DFT results

## Co2AuSn4 (space group R-3m)
MACE-MPA-0 (machine-learned potential) results
remark: without LO-TO splitting
top optical phonon: 204 cm-1

## aluminum tetraoxycarbide (space group Cmc21), aluminum-site palladium (PdAl) (site 2 of 3), 1 in 24
DFT-r2SCAN results
net spin moment of the cell: 1 μB
largest spin moment on one atom: 0.591 μB

## BaAl2Te4(101) surface (space group P4/nbm), 10.5 Å film
HISS results
remark: doubtful: the cells may differ in a second way, such as a distortion that only some of them made, so their differences needn't come from the stated change
ionization energy: 5.99 eV

## CoPt2Ni2 (space group I4mm), platinum-site silver (AgPt) (next to 4 Co, 4 Ni and 4 Pt), 1 in 10
DFT-r2SCAN results
density of states within about 0.4 eV of the Fermi level: 0.955 states/eV per atom
spin polarisation near the Fermi level: -64.01 %
net spin moment of the cell: 21.38 μB
largest spin moment on one atom: 2.139 μB

## GaAl2AsSb2 (space group I-4m2)
DFT-r2SCAN results
lattice constant a: 4.244 Å
lattice constant c: 17.95 Å

## Y3Cu2Al (space group P4/mmm), neutral copper on the aluminum site (CuAl), 24-atom cell
DFT (LDA) results
density of states within about 0.4 eV of the Fermi level: 0.804 states/eV per atom

## CaPtAl (space group Pnma)
r2SCAN+D3(BJ)-ATM+SOC results
remark: doubtful: it includes the strain energy of another functional's geometry
energy of formation: -1.02 eV/atom

## Ti5Ta3C4 (space group Cm), neutral carbon-site vacancy (VC) (next to 1 Ta and 5 Ti), 24-atom cell, from the pure elements
DFT-PBEsol results
defect formation energy: 2.80 eV

## Cu2ZnSnS4 (space group I-42m)
B3LYP results
theoretical widest gap near the Fermi level: 1.392 eV
theoretical gap between filled and empty levels: 1.392 eV

## CoCuSnBi (space group P3m1)
HSEsol results
density of states within about 0.4 eV of the Fermi level: 0.440 states/eV per atom

## ScHfAu4, (010) film, about 9 Å thick ({100} on the underlying tetragonal axes), with Hg for the outermost Au
DFT-PBEsol results
density of states within about 0.2 eV of the Fermi level: 0.544 states/eV per atom

## Zr2PS2 (space group R-3m), sulfur-site carbon (CS), 1 in 14
SOGGA11 results
density of states within about 0.4 eV of the Fermi level: 0.276 states/eV per atom

## MnSnS4, neutral tin-site vacancy (VSn) in a sheet, 36-atom cell
DFT-PBEsol results
remark: doubtful: the moment doesn't fit the electron count, so bands are partly filled on this k-mesh
net spin moment of the cell: 17.63 μB
largest spin moment on one atom: 2.801 μB

## CrGaSe3 (space group Cmc21)
sX-LDA results
remark: doubtful: the run may have ended in a false, metastable or unconverged electronic or spin state
theoretical band gap: 0.46 eV

## Ni3In (space group Pm-3m), Pd substituting for Ni, 1 in 24
DFT-r2SCAN results
lattice constant a: 3.714 Å
mean distance from the doped site to its 12 nearest neighbours: 2.675 Å
change in volume per atom: 1.244 %

## HgZn2Te3 (space group Cc), (010) surface, 6.6 Å film
DFT-r2SCAN results
electron affinity: 3.67 eV